Simulation summary

Q: What does r²SCAN give for NaNpO5B [P63/mmc]?
A: The largest local moment is 0.79 μ_B and the spontaneous magnetization is 0.00 T.

Q: What does r²SCAN give for In3Pu [Pm-3m]?
A: The largest local moment is 5.31 μ_B, the spontaneous magnetization is 0.00 T, the absolute value of the spin polarization at EF is 0.0 % and the energy advantage of parallel spin alignment over the best alternative arrangement is -142 meV per magnetic atom.

Task: estimate the r2SCAN with independent particles and G0W0's gap, where absorption reaches 1 per μm result for La2SeS2 [Pnma] (gap: G0W0, wavelength: 589, thickness: 500) (remark: 0.77 eV above the gap).
Answer: absorption onset (α = 1 μm⁻¹) 2.62 eV

Q: What does r2SCAN+U fit to orders give for RhFeNa2O4 [R-3m] (transition: Curie)?
A: The θCW (fit to energies of magnetic configurations) is 56 K.

Task: estimate the r²SCAN result for IrCr3O8 [Cmmm].
Answer: net magnetic moment μ 0.42 μ_B/atom

Task: estimate the r²SCAN result for GdRu5Si3B [P4/nmm].
Answer: crystal density 8.85 g/cm^3, ΔE vs. competing phases 119 meV/atom, cohesive energy of the solid 6.12 eV per atom and N(EF) 0.50 per eV per atom

Task: estimate the r2SCAN+rVV10 result for Bi2Rh2Ba [I4/mmm] (remark: the magnetic order is undecided).
Answer: net magnetic moment μ 0.18 μ_B/atom

Q: What does GGA-PBEsol give for cubic double perovskite barium zinc tungstate?
A: The crystal density is 7.81 g/cm^3.

Q: What does HSE give for sodium azide [Pnnm]?
A: The theoretical energy band gap is 5.82 eV.

Task: estimate the HSE result for Hf2OSe3 [P-3m1].
Answer: theoretical minimum direct energy gap 2.15 eV

Task: estimate the r2SCAN+U result for FeYSrO4 [Pmma].
Answer: formation energy from the elements -2.89 eV per atom

Task: estimate the HSE result for BiSnMgLi5 [R3m].
Answer: volume per atom 19.0 A^3/atom